transition-state theory on ωB97M-V//r2SCAN+rVV10 gives the reaction W(CO)6 → W(CO)5* + CO at a full inhibitor layer of (dimethylamino)trimethylsilane (bound by SiMe3(NMe2) + H* → SiC3H9* + C2H7N; 2.8 per nm²), less one molecule per cell, on amorphous SiO2 with 4.1 OH per 100 Å² of surface (1.45 nm² cell, gas at 10 Pa) (remark: not checked against measurements; one patch of a glass that a learned potential made; the slab has a lower form; with estimated vibrations) a log10 of the net rate per site in s⁻¹, ignoring competing reactions (150 °C) of -12.0, a log10 of the net rate per site in s⁻¹, ignoring competing reactions (250 °C) of -9.8 and a log10 of the net rate per site in s⁻¹, ignoring competing reactions (350 °C) of -8.3.